First-principles data

The (100) facet of tetragonal Si3CGe2 (space group #119) (t_film = 3.6 Å) was studied in LDA, where its electron affinity equals 4.3 eV. The (001) facet of tetragonal SnGeO4 (space group #88) (t_film = 8.0 Å) was studied in r2SCAN, where its electron affinity equals 6.3 eV. The (11-20) facet of rhombohedral MgScAlO4 (space group #160) (t_film = 6.5 Å) was studied in r2SCAN, where its electron affinity equals 1.7 eV. The (110) surface of Pb4CdTe5 (space group I4/m) (14.2 Å film) was studied in PBEsol, where its electron affinity equals 3.9 eV. Within SCAN, the (010) facet of monoclinic Na2Zn2S3 (space group #14) (t_film = 10.6 Å) is found to have an electron affinity of 2.3 eV. A two-dimensional crystal of trigonal MoSeTe (space group #164) (2-layer) was studied in vdW-DF-cx, where its electron affinity equals 3.6 eV. Within PBEsol, the (11-20) surface of KO3Cl phase II (space group R3m) (8.6 Å film) is found to have an electron affinity of 1.1 eV. The (010) facet of orthorhombic Hg2Zn3S4Se (space group #44) (t_film = 4.0 Å) was studied in SCAN, where its electron affinity equals 3.7 eV. A two-dimensional crystal of GaAlO3 was studied in HSE06 (remark: doubtful), where its electron affinity equals 6.6 eV. Within rSCAN, the (110) facet of B2 cesium iodide (t_film = 9.6 Å) is found to have an electron affinity of 1.2 eV. As measured, CsI (Pm-3m) has an electron affinity of 0.1 eV. Within HSE06, a two-dimensional crystal of hexagonal WSeTe (space group #186) (2-layer) (remark: doubtful) is found to have an electron affinity of 4.4 eV. Within PW91, the (110) facet of zincblende gallium(III) arsenide (space group #216) (t_film = 10.1 Å) is found to have an electron affinity of 4.0 eV. Measurements on it find an electron affinity of 4.07 eV (single crystal, (110) face, photoelectric threshold minus gap). The (010) surface of HfZrO4 (space group P21/m) (3.6 Å film) was studied in HSE06, where its electron affinity equals 1.8 eV. Within PBE, the (110) facet of tetragonal Sr2SeS (space group #123) (t_film = 12.4 Å) is found to have an electron affinity of 2.2 eV. Within PBE, the (001) facet of B1 zinc(II) oxide (t_film = 10.8 Å) is found to have an electron affinity of 4.5 eV. In the lab, ZnO (P63mc) shows an electron affinity of 4.2 eV (approximate). The (010) facet of monoclinic Ga2AlAs2Sb (space group #8) (t_film = 6.3 Å) was studied in PBE, where its electron affinity equals 4.7 eV.